{"formula": "Ta3Pb4NaO12", "sg": "Im-3m, #229", "xc": "MACE-MPA-0 (machine-learned potential)", "bulk modulus [GPa]": 135}
{"formula": "InAlPBi", "sg": "P3m1, #156", "xc": "GGA-PBEsol", "bulk modulus [GPa]": 52}
{"formula": "CoMoTi4", "sg": "Cmmm, #65", "xc": "MACE-MPA-0 (machine-learned potential)", "bulk modulus [GPa]": 139}
{"formula": "Al2CuRh3", "sg": "P3m1, #156", "xc": "HSE", "bulk modulus [GPa]": 180}
{"formula": "rubidium tetrafluoromanganate(II)", "sg": "I4/mmm, #139", "xc": "SevenNet-0 (machine-learned potential)", "bulk modulus [GPa]": 34}
{"formula": "PbNi5Ge", "sg": "P4/mmm, #123", "case": "on the lattice of Pt5PbGe", "xc": "HSEsol", "bulk modulus [GPa]": 30}
{"formula": "Hg3Zn3S4Te2", "sg": "P3m1, #156", "xc": "Stillinger-Weber (force field)", "bulk modulus [GPa]": 83}
{"formula": "Ag3AuY2", "sg": "P4mm, #99", "xc": "SevenNet-0 (machine-learned potential)", "bulk modulus [GPa]": 75}
{"formula": "Ni7PdPtCo3", "sg": "Pmmm, #47", "xc": "SevenNet-l3i5 (machine-learned potential)", "bulk modulus [GPa]": 215}
{"formula": "Ta2VSiC4", "sg": "R3m, #160", "xc": "SevenNet-l3i5 (machine-learned potential)", "bulk modulus [GPa]": 297}
{"formula": "Cd3BeS2Te2", "sg": "Pm", "xc": "MACE-MPA-0 (machine-learned potential)", "bulk modulus [GPa]": 46}
{"formula": "AlCu2Ca", "sg": "R-3m, #166", "xc": "SevenNet-l3i5 (machine-learned potential)", "bulk modulus [GPa]": 57}
{"formula": "NbCo4Ge3", "sg": "I4/mmm", "xc": "PET-OMat-S (machine-learned potential)", "bulk modulus [GPa]": 176}
{"formula": "In5Rh4Fe", "sg": "P4/mmm, #123", "xc": "MACE-MPA-0 (machine-learned potential)", "bulk modulus [GPa]": 131}
{"formula": "Al6N5As", "sg": "R3, #146", "xc": "r²SCAN", "bulk modulus [GPa]": 169}
{"formula": "RbK4CuBi2", "sg": "R-3m", "xc": "GGA-PBEsol", "bulk modulus [GPa]": 15}